Relaxed structures from a DFT study of Mn on In's site at the P core of the Lomer edge dislocation in InP (F-43m)

They can include metastable forms and reference structures, such as a clean host or a free molecule. Learned potentials proposed many of the starting structures, and made any amorphous part.

The defect in the dipole's cell (In279MnP280, net moment 4 μB), relaxed in r2SCAN:
560
Lattice="20.6708 -20.9767 -2.0937 20.6722 20.9767 2.0832 0 0 16.707" pbc="T T T"
In 20.688 -18.761 -0.006
P 22.846 -17.259 -0.006
P 18.708 -17.211 -0.004
In 21.245 -12.778 -0.007
In 25.386 -12.806 -0.008
In 17.186 -12.65 -0.007
In 13.092 -12.47 -0.023
P 27.547 -11.352 -0.008
P 23.333 -11.267 -0.008
P 19.264 -11.207 -0.007
P 11.021 -11.066 0.007
P 15.2 -11.118 -0.014
In 8.951 -6.908 -0.002
In 13.094 -6.908 -0.003
In 17.182 -6.834 -0.004
In 21.197 -6.742 -0.006
In 25.355 -6.738 -0.007
In 29.582 -6.655 -0.008
In 33.805 -6.655 -0.009
P 11.022 -5.527 -0.003
P 6.932 -5.427 -0.003
P 15.112 -5.426 -0.003
P 19.122 -5.231 -0.005
P 23.235 -5.227 -0.007
P 27.415 -5.178 -0.008
P 35.972 -5.179 -0.009
P 31.694 -5.064 -0.009
In 9.653 -1.219 -0.003
In 12.392 -1.22 -0.002
In 1.563 -0.765 -0.001
In 5.721 -0.841 -0.001
In 16.323 -0.843 -0.004
In 20.48 -0.766 -0.005
In 24.694 -0.733 -0.007
In 38.694 -0.733 -0.01
In 28.975 -0.647 -0.007
In 34.414 -0.648 -0.009
P 31.708 4.543 1.983
P 20.226 -20.209 2.082
In 23.116 -15.784 2.082
In 18.992 -15.743 2.084
P 21.102 -14.251 2.083
P 25.274 -14.313 2.081
P 17.11 -14.08 2.085
In 19.286 -9.758 2.082
In 23.356 -9.763 2.08
In 27.545 -9.801 2.08
In 11.022 -9.674 2.095
In 15.2 -9.707 2.076
P 8.921 -8.311 2.088
P 13.123 -8.312 2.087
P 17.257 -8.264 2.079
P 25.447 -8.26 2.08
P 21.306 -8.223 2.081
P 29.62 -8.21 2.08
In 11.022 -4.121 2.086
In 7.063 -4.01 2.085
In 14.981 -4.01 2.086
In 18.896 -3.766 2.083
In 23.017 -3.739 2.082
In 27.264 -3.664 2.081
In 36.124 -3.665 2.079
In 31.694 -3.513 2.08
P 9.071 -2.571 2.085
P 12.973 -2.571 2.087
P 5.252 -2.275 2.086
P 16.791 -2.275 2.085
P 20.882 -2.223 2.083
P 25.05 -2.208 2.081
P 38.338 -2.208 2.078
P 29.367 -2.117 2.081
P 34.022 -2.118 2.08
In 8.5 2.011 2.086
In 13.545 2.011 2.084
In 4.202 2.185 2.087
In 17.844 2.185 2.083
In 22.031 2.216 2.081
In 26.137 2.261 2.078
In 37.259 2.257 2.077
In 29.961 2.779 2.075
In 33.438 2.768 2.084
P 11.022 3.21 2.085
P 6.451 3.613 2.086
P 15.594 3.612 2.085
P 19.872 3.717 2.084
P 24.013 3.765 2.084
P 27.847 4.085 2.077
P 35.549 4.08 2.08
In 8.941 8.008 2.085
In 13.104 8.008 2.084
In 17.33 8.17 2.083
In 21.471 8.198 2.081
In 25.53 8.327 2.078
In 29.62 8.509 2.055
P 11.023 9.603 2.085
P 15.168 9.624 2.084
P 19.383 9.708 2.082
P 23.451 9.769 2.079
P 27.514 9.862 2.072
In 25.533 14.144 2.081
In 17.361 14.238 2.084
In 21.518 14.235 2.083
P 19.48 15.749 2.083
P 23.593 15.747 2.082
In 31.696 5.791 4.137
In 20.699 -18.764 4.171
P 22.855 -17.259 4.171
P 18.725 -17.211 4.172
In 21.256 -12.774 4.171
In 25.392 -12.804 4.17
In 17.201 -12.645 4.173
In 13.123 -12.45 4.17
P 27.551 -11.35 4.169
P 23.342 -11.264 4.17
P 19.277 -11.202 4.172
P 11.022 -11.087 4.176
P 15.224 -11.1 4.172
In 8.948 -6.908 4.177
In 13.094 -6.908 4.176
In 17.181 -6.839 4.169
In 21.198 -6.743 4.17
In 25.355 -6.739 4.169
In 29.582 -6.655 4.169
In 33.805 -6.655 4.168
P 11.021 -5.529 4.174
P 6.93 -5.426 4.174
P 15.113 -5.428 4.174
P 19.12 -5.234 4.17
P 23.236 -5.228 4.17
P 27.415 -5.178 4.169
P 35.973 -5.179 4.167
P 31.694 -5.064 4.168
In 9.652 -1.22 4.173
In 12.391 -1.219 4.175
In 1.565 -0.767 4.176
In 5.721 -0.843 4.175
In 16.322 -0.841 4.172
In 20.479 -0.767 4.171
In 24.692 -0.733 4.168
In 38.697 -0.734 4.165
In 28.972 -0.641 4.167
In 34.418 -0.646 4.167
P 7.932 0.62 4.174
P 14.111 0.621 4.173
P 3.749 0.739 4.175
P 18.296 0.739 4.171
P 22.49 0.767 4.17
P 26.706 0.831 4.168
P 36.683 0.829 4.167
P 30.581 1.383 4.169
P 32.809 1.378 4.175
In 11.022 4.805 4.173
In 6.649 5.104 4.175
In 15.396 5.104 4.173
In 19.601 5.192 4.172
In 23.725 5.233 4.172
In 27.711 5.514 4.169
In 35.679 5.513 4.169
P 8.918 6.443 4.174
P 13.127 6.442 4.173
P 17.442 6.663 4.172
P 21.615 6.724 4.171
P 25.608 6.896 4.17
P 29.607 7.135 4.161
P 33.784 7.136 4.166
In 11.023 11.166 4.173
In 15.172 11.176 4.172
In 19.36 11.213 4.171
In 23.43 11.219 4.167
In 27.514 11.272 4.161
P 17.27 12.716 4.171
P 25.458 12.714 4.164
P 13.096 12.766 4.173
P 21.41 12.753 4.169
In 19.699 17.237 4.171
In 23.819 17.212 4.17
P 21.833 18.755 4.17
In 29.594 8.525 6.25
P 20.228 -20.211 6.259
In 23.119 -15.784 6.259
In 18.997 -15.743 6.26
P 21.106 -14.25 6.259
P 25.276 -14.312 6.258
P 17.114 -14.08 6.261
In 19.291 -9.755 6.261
In 23.36 -9.761 6.259
In 27.546 -9.8 6.258
In 11.021 -9.684 6.262
In 15.211 -9.696 6.262
P 8.921 -8.316 6.263
P 13.121 -8.317 6.262
P 17.266 -8.256 6.262
P 25.449 -8.258 6.258
P 21.311 -8.22 6.26
P 29.621 -8.209 6.257
In 11.022 -4.121 6.262
In 7.061 -4.01 6.262
In 14.982 -4.01 6.261
In 18.895 -3.77 6.26
In 23.016 -3.74 6.258
In 27.264 -3.663 6.256
In 36.125 -3.665 6.256
In 31.694 -3.512 6.256
P 9.071 -2.571 6.262
P 12.973 -2.572 6.262
P 5.251 -2.275 6.264
P 16.792 -2.275 6.26
P 20.88 -2.225 6.259
P 25.048 -2.207 6.257
P 38.339 -2.208 6.254
P 29.366 -2.115 6.255
P 34.023 -2.118 6.255
In 8.502 2.01 6.263
In 13.542 2.01 6.262
In 4.208 2.183 6.264
In 17.836 2.183 6.26
In 22.016 2.213 6.26
In 26.109 2.252 6.259
In 37.279 2.252 6.256
In 29.92 2.761 6.26
In 33.469 2.76 6.261
P 11.022 3.21 6.262
P 6.455 3.613 6.263
P 15.589 3.612 6.261
P 19.86 3.717 6.26
P 23.991 3.765 6.26
P 27.814 4.074 6.256
P 35.575 4.074 6.257
P 31.694 4.474 6.253
In 8.943 8.008 6.262
In 13.102 8.008 6.261
In 17.324 8.172 6.261
In 21.461 8.202 6.259
In 25.515 8.331 6.257
P 11.023 9.604 6.262
P 15.164 9.626 6.261
P 19.374 9.712 6.26
P 23.439 9.775 6.258
P 27.493 9.876 6.255
In 25.534 14.139 6.254
In 17.361 14.237 6.26
In 21.518 14.234 6.258
P 19.48 15.749 6.259
P 23.594 15.744 6.257
In 20.699 -18.764 8.348
P 22.855 -17.259 8.347
P 18.724 -17.211 8.347
In 21.255 -12.774 8.348
In 25.391 -12.804 8.347
In 17.2 -12.645 8.35
P 27.551 -11.35 8.346
P 23.342 -11.264 8.347
P 19.277 -11.202 8.349
P 11.021 -11.087 8.348
In 8.949 -6.907 8.348
In 13.096 -6.908 8.347
In 21.197 -6.742 8.349
In 25.355 -6.737 8.347
In 29.582 -6.654 8.346
In 33.805 -6.654 8.345
P 11.023 -5.529 8.35
P 6.93 -5.427 8.35
P 23.235 -5.226 8.348
P 27.415 -5.176 8.346
P 35.972 -5.178 8.345
P 31.693 -5.063 8.345
In 9.653 -1.22 8.349
In 16.321 -0.844 8.349
In 20.477 -0.769 8.348
In 24.689 -0.736 8.347
In 38.698 -0.736 8.344
In 28.97 -0.649 8.346
In 34.418 -0.649 8.345
P 14.111 0.62 8.35
P 18.293 0.738 8.348
P 22.486 0.765 8.347
P 26.703 0.827 8.346
P 36.685 0.827 8.344
P 30.578 1.374 8.344
P 32.81 1.374 8.346
In 15.394 5.104 8.35
In 19.596 5.193 8.348
In 23.718 5.234 8.348
In 27.701 5.509 8.345
In 35.686 5.509 8.345
In 31.694 5.825 8.347
P 17.439 6.664 8.349
P 21.609 6.726 8.348
P 25.602 6.897 8.346
P 29.592 7.139 8.344
P 33.795 7.139 8.346
In 15.17 11.177 8.35
In 19.357 11.215 8.349
In 23.424 11.222 8.347
In 27.504 11.281 8.345
P 17.267 12.718 8.35
P 25.449 12.721 8.346
P 21.405 12.756 8.348
In 19.7 17.236 8.348
In 23.82 17.208 8.347
P 21.835 18.753 8.347
In 13.121 -12.452 8.357
P 15.222 -11.101 8.352
In 17.181 -6.839 8.355
P 15.114 -5.426 8.35
P 19.12 -5.233 8.351
In 12.392 -1.221 8.35
In 1.566 -0.768 8.352
In 5.722 -0.842 8.352
P 7.934 0.621 8.351
P 3.749 0.738 8.352
In 11.022 4.804 8.351
In 6.65 5.104 8.352
P 8.919 6.443 8.351
P 13.126 6.443 8.35
In 11.023 11.167 8.351
P 13.095 12.767 8.35
P 20.225 -20.208 10.437
In 23.115 -15.784 10.436
In 18.991 -15.743 10.436
P 21.101 -14.251 10.436
P 25.273 -14.313 10.435
P 17.108 -14.08 10.437
In 19.285 -9.758 10.44
In 23.356 -9.762 10.437
In 27.544 -9.8 10.435
In 11.021 -9.673 10.428
In 15.198 -9.709 10.449
P 8.919 -8.311 10.437
P 13.122 -8.311 10.436
P 17.255 -8.265 10.445
P 25.446 -8.259 10.435
P 21.305 -8.223 10.438
P 29.62 -8.21 10.434
In 11.021 -4.121 10.438
In 7.063 -4.01 10.438
In 14.98 -4.01 10.439
In 18.896 -3.765 10.438
In 23.016 -3.739 10.436
In 27.263 -3.663 10.435
In 36.124 -3.664 10.434
In 31.694 -3.512 10.434
P 9.071 -2.57 10.438
P 12.972 -2.571 10.44
P 5.252 -2.275 10.44
P 16.791 -2.275 10.439
P 20.881 -2.222 10.438
P 25.048 -2.207 10.437
P 38.338 -2.207 10.434
P 29.366 -2.116 10.436
P 34.022 -2.116 10.435
In 8.502 2.01 10.44
In 13.542 2.01 10.438
In 4.208 2.183 10.441
In 17.836 2.183 10.437
In 22.016 2.213 10.435
In 26.109 2.252 10.434
In 37.278 2.252 10.432
In 29.919 2.76 10.429
In 33.468 2.761 10.431
P 11.022 3.21 10.439
P 6.455 3.613 10.44
P 15.589 3.612 10.438
P 19.86 3.717 10.436
P 23.991 3.765 10.435
P 27.813 4.074 10.434
P 35.574 4.074 10.434
P 31.693 4.474 10.441
In 8.942 8.008 10.44
In 13.102 8.008 10.439
In 17.324 8.172 10.438
In 21.46 8.202 10.437
In 25.514 8.332 10.435
In 29.592 8.526 10.437
P 11.022 9.604 10.439
P 15.164 9.626 10.438
P 19.374 9.712 10.437
P 23.438 9.775 10.435
P 27.492 9.877 10.435
In 25.533 14.14 10.437
In 17.361 14.238 10.439
In 21.518 14.234 10.437
P 23.594 15.745 10.437
P 19.48 15.75 10.438
In 20.686 -18.76 12.526
P 22.845 -17.259 12.523
P 18.706 -17.211 12.523
In 21.244 -12.778 12.526
In 25.385 -12.806 12.525
In 17.184 -12.651 12.529
P 27.547 -11.352 12.524
P 23.333 -11.267 12.525
P 19.263 -11.208 12.529
P 11.018 -11.065 12.517
P 15.195 -11.121 12.539
In 8.949 -6.908 12.527
In 13.091 -6.908 12.526
In 17.182 -6.834 12.527
In 21.197 -6.742 12.525
In 25.355 -6.738 12.524
In 29.582 -6.655 12.523
In 33.805 -6.655 12.522
P 11.02 -5.527 12.527
P 6.931 -5.426 12.527
P 15.111 -5.427 12.527
P 19.121 -5.231 12.526
P 23.235 -5.227 12.525
P 27.414 -5.178 12.523
P 35.972 -5.179 12.522
P 31.693 -5.064 12.522
In 9.652 -1.22 12.527
In 12.391 -1.219 12.528
In 1.565 -0.765 12.531
In 5.721 -0.843 12.529
In 16.322 -0.841 12.527
In 20.479 -0.765 12.526
In 24.691 -0.733 12.526
In 38.696 -0.733 12.522
In 28.972 -0.644 12.524
In 34.416 -0.643 12.523
P 7.932 0.62 12.528
P 14.11 0.621 12.527
P 3.749 0.739 12.53
P 18.296 0.739 12.526
P 22.49 0.768 12.525
P 26.706 0.83 12.524
P 36.682 0.831 12.522
P 30.581 1.38 12.517
P 32.808 1.381 12.52
In 11.022 4.805 12.527
In 6.649 5.104 12.528
In 15.396 5.104 12.526
In 19.6 5.192 12.525
In 23.724 5.233 12.523
In 27.709 5.514 12.521
In 35.678 5.514 12.522
P 8.918 6.442 12.528
P 13.127 6.442 12.527
P 17.442 6.663 12.526
P 21.614 6.724 12.525
P 25.606 6.897 12.523
P 29.603 7.136 12.525
P 33.78 7.133 12.528
In 11.022 11.166 12.528
In 15.171 11.176 12.527
In 19.36 11.213 12.527
In 23.429 11.219 12.525
In 27.512 11.274 12.528
P 17.269 12.716 12.527
P 25.456 12.716 12.527
P 13.096 12.766 12.527
P 21.409 12.754 12.526
In 19.699 17.238 12.526
In 23.819 17.212 12.524
P 21.834 18.756 12.525
In 13.085 -12.474 12.551
In 31.69 5.79 12.56
P 20.223 -20.21 14.613
In 23.092 -15.784 14.613
In 18.942 -15.742 14.613
P 21.066 -14.256 14.613
P 25.258 -14.315 14.612
P 17.036 -14.088 14.615
In 19.286 -9.756 14.614
In 23.356 -9.763 14.612
In 27.544 -9.801 14.611
In 11.021 -9.678 14.616
In 15.205 -9.698 14.615
P 8.921 -8.312 14.616
P 13.121 -8.312 14.615
P 17.26 -8.259 14.615
P 25.446 -8.26 14.612
P 21.306 -8.222 14.613
P 29.62 -8.21 14.611
In 11.022 -4.12 14.616
In 7.063 -4.01 14.616
In 14.98 -4.01 14.616
In 18.896 -3.765 14.614
In 23.017 -3.739 14.613
In 27.264 -3.664 14.611
In 36.124 -3.664 14.609
In 31.694 -3.512 14.61
P 9.071 -2.57 14.616
P 12.972 -2.571 14.616
P 5.252 -2.275 14.618
P 16.791 -2.275 14.614
P 20.882 -2.222 14.614
P 25.049 -2.208 14.613
P 38.338 -2.208 14.609
P 29.367 -2.117 14.611
P 34.022 -2.118 14.609
In 8.5 2.011 14.617
In 13.544 2.011 14.616
In 4.201 2.185 14.619
In 17.843 2.184 14.614
In 22.029 2.216 14.614
In 26.133 2.259 14.614
In 37.256 2.259 14.612
In 29.956 2.774 14.608
In 33.432 2.778 14.61
P 11.022 3.21 14.616
P 6.451 3.613 14.617
P 15.594 3.612 14.615
P 19.871 3.717 14.613
P 24.01 3.765 14.611
P 27.843 4.082 14.611
P 35.547 4.082 14.612
In 8.94 8.008 14.617
In 13.104 8.008 14.616
In 17.33 8.17 14.615
In 21.47 8.198 14.615
In 25.528 8.327 14.614
In 29.614 8.513 14.628
P 11.022 9.603 14.616
P 15.168 9.624 14.615
P 19.382 9.709 14.615
P 23.45 9.77 14.615
P 27.509 9.866 14.618
In 25.532 14.144 14.611
In 17.361 14.238 14.615
In 21.518 14.235 14.613
P 19.48 15.75 14.614
P 23.593 15.747 14.613
P 31.692 4.543 14.713
P 7.933 0.621 16.705
P 14.112 0.62 16.704
P 3.747 0.739 16.706
P 18.296 0.738 16.702
P 22.492 0.766 16.701
P 26.71 0.828 16.7
P 36.679 0.828 16.698
P 30.583 1.373 16.697
P 32.81 1.374 16.698
In 11.022 4.805 16.704
In 6.64 5.105 16.705
In 15.404 5.104 16.703
In 19.624 5.193 16.702
In 23.775 5.234 16.701
In 27.816 5.528 16.696
In 35.576 5.521 16.7
Mn 31.688 5.743 16.704
P 8.914 6.441 16.704
P 13.131 6.441 16.704
P 17.457 6.66 16.703
P 21.651 6.72 16.701
P 25.68 6.89 16.7
P 29.795 7.094 16.692
P 33.591 7.079 16.703
In 11.022 11.166 16.704
In 15.172 11.176 16.703
In 19.36 11.213 16.702
In 23.429 11.221 16.7
In 27.508 11.28 16.7
P 17.269 12.716 16.703
P 25.453 12.721 16.7
P 13.096 12.766 16.704
P 21.409 12.755 16.701
In 19.699 17.237 16.702
In 23.819 17.212 16.701
P 21.833 18.755 16.702
